MS-PBEl gives Nb4CN in C2/m, no. 12 a calculated band gap E_g of 0.0 eV. HSE06 hybrid DFT predicts that CuCdMg2S4 in R3m, no. 160 has a calculated band gap E_g of 0.0 eV. evGW0@r2SCAN gives HgCoC4N4Se3S in P1, no. 1 (cell parameters taken from CdHgC4N4Se3S) a calculated band gap E_g of 3.4 eV. GGA-PBEsol gives Zr2InAl in P4/mmm (+0.5% biaxial strain in the (100) plane) a calculated band gap E_g of 0.0 eV. HSE06 hybrid DFT predicts that OsCaBaO6 in P3, no. 143 has a calculated band gap E_g of 2.2 eV. HSE12s gives ZrSnNi4 in F-43m (at 2.5 GPa) a calculated band gap E_g of 0.0 eV. HSE06 hybrid DFT predicts that Sc2Te in I4/mmm, no. 139 (+3% biaxial strain in (001), no Poisson relaxation) has a calculated band gap E_g of 0.0 eV. HSE06 hybrid DFT gives ZnIr2Mo in Cmmm, no. 65 a calculated band gap E_g of 0.0 eV. DD-r2SCANH+SOC predicts that InBiSr2S5 in Cmc2_1, no. 36 has a calculated band gap E_g of 2.4 eV. HSE12 gives PdS2Cl6 in P-1, no. 2 a calculated band gap E_g of 3.5 eV. SOGGA gives diiron carbide in I4/mcm, no. 140 a calculated band gap E_g of 0.0 eV. HSE06 hybrid DFT predicts that V3PtN in Pmmm has a calculated band gap E_g of 0.0 eV. HSE06 hybrid DFT predicts that Cu2AgAsTe4 in I-42m, no. 121 (+1.6% biaxial strain in (001), no Poisson relaxation) (remark: doubtful) has a calculated band gap E_g of 0.2 eV. HSE06 hybrid DFT predicts that RbIF6 in R-3, no. 148 has a calculated band gap E_g of 5.0 eV. GGA-PBEsol gives potassium nitrite in Imm2, no. 44 a calculated band gap E_g of 2.4 eV. evGW0@r2SCAN predicts that CaMg7O8 in P3m1 has a calculated band gap E_g of 6.0 eV.